## cubic PuIn$_3$ (#221)
r²SCAN results
density: 9.72 g/cm³
experiment: density 9.9 g/cm³ (partially ordered AuCu3 type, X-ray)